DFT results

Calculations on YMoO4 [C2/c] with r²SCAN yield a mean bond length at the Mo site for 6-fold coordination of 2.037 Å.
Calculations on MgCdZn2Se4 [Pmm2] with GGA-PBEsol (remark: doubtful) yield an average high-frequency dielectric constant of 6.726, an average lattice thermal conductivity at room temperature of 6.247 W/(m·K), a κl,avg (300 K, no isotope scattering) of 6.436 W/(m·K) and a zero-frequency electronic refractive index (directional average) of 2.594.
Calculations on TiTaMo2O6 [R3] with SOGGA yield a calculated E_gap of 0.00 eV.
With PET-OMat-S (machine-learned potential), we obtain for Ni3CuAl2 [P3m1] a compression modulus of 141 GPa.
Calculations on LiCa2Mg3Au6 [Cmmm] with r²SCAN yield a mean bond length at the Li site for 14-fold coordination of 3.162 Å.
Calculations on Cd3Mg2STe4 [R3m] with HSE yield a ΔHf of -0.80 eV/atom.
With HLE17, we obtain for Sn4PN7 [R3] (remark: doubtful) a hole eff. mass (directional harmonic avg.) of 0.622 m₀.
With r²SCAN, we obtain for ordered Rb0.8K0.2H [R-3m] a wavenumber of the lowest-lying optical phonon at the Brillouin zone centre (negative if imaginary) of 34.04 cm-1, an average high-frequency dielectric constant of 2.632, a zero-frequency electronic refractive index (directional average) of 1.622 and an extraordinary minus ordinary refractive index of 0.001.